DFT results

Compound, Symmetry, Case, Functional, Calculated lowest direct bandgap [eV]
Ga3PSb2, I-4m2, under 0.5 GPa pressure, DFT-HSE06, 0.899